an O vacancy near the interface of amorphous Al2O3 on bixbyite In2O3(001), 2.4 Å into the bixbyite In2O3 from interface 1 | HSE06 hybrid DFT (remark: one site in one model; one charge is only metastable; this method missed its lab check) | E(+2/+1) − EV in bixbyite In2O3 2.86 eV | E(+2/0) − EV in bixbyite In2O3 2.77 eV | E(+1/0) − EV in bixbyite In2O3 2.68 eV